Crystal, Case, Functional, Remark, "Franck–Condon (vertical) charge transition level, 0 → -1, above the GaN valence band edge [eV]", Lattice relaxation energy following the vertical 0 → -1 transition [eV], "Franck–Condon (vertical) charge transition level, -1 → 0, above the GaN valence band edge [eV]", Lattice relaxation energy following the vertical -1 → 0 transition [eV], ΔQ between the relaxed geometries of charge states 0 and -1 [amu^½ Å]
near-interface N vacancy in Al₂SiO₅/GaN(0001), "interface 2: N-polar GaN(0001̄) against Al₂SiO₅, site 6.2 Å into GaN with 4 Ga neighbours", HSE, one site in one model; this method missed its lab check, 3.82, 0.77, 2.28, 0.78, 3.0